Computed values

## Cu₂GeSSe₂TeZn [P1]
hybrid DFT (HSE06) results
remark: doubtful: it includes the strain energy of another functional's geometry
heat of formation: -0.44 eV per atom

## rock salt PZr
MS0 results
density of states within about 0.4 eV of the Fermi energy: 0.446 states/eV per atom

## Br₆Ga₂Pb [R3], -4.5% biaxial strain in the (0001) plane
rVV10 results
V/N: 31.2 A^3/atom

## GaAlB2P4 [Amm2]
MACE-MPA-0+D3(BJ) (machine-learned potential) results
bulk elastic modulus: 96 GPa